Simulation summary

Calculations on a threefold-coordinated Si atom bonded to two Ge and one O close to the interface between a HfO$_{2}$/SiO$_{2}$ bilayer and Si$_{0.75}$Ge$_{0.25}$(001) epitaxially strained to Si (0.4 Å into the Si0.75Ge0.25 from interface 4, the lower (001) face of Si0.75Ge0.25 against SiO2, total charge 0, reaction: Si• + HF → Si-F + H) with RPBE + transition-state theory with a kT/h prefactor (remark: one path at one site in one model; the released atom ends up bonded, not free; an end point may not be fully relaxed; more than one step, with one saddle converged; not checked against measurements) yield a log10 k_−1 (k_−1 in s⁻¹, reverse step, ZPE-corrected) at 125 °C of -13.7 and a log10 k_−1 (k_−1 in s⁻¹, reverse step, ZPE-corrected) at 400 °C of -2.6. Calculations on H$_\text{i}$–Ta$_\text{Hf}$ in baddeleyite-type HfO$_{2}$ (charge -1, spin 1/2, about C1 symmetry, nucleus: Hf with 7 O at 2.01 to 2.28 Å, 3.9 Å from the atom with the most spin) with HSE06 hybrid DFT yield a spin density integrated over the atom's Voronoi cell of 0.007 electrons and an atomic d spin population ρ$_{d}$ (PAW sphere) of 0.007 electrons.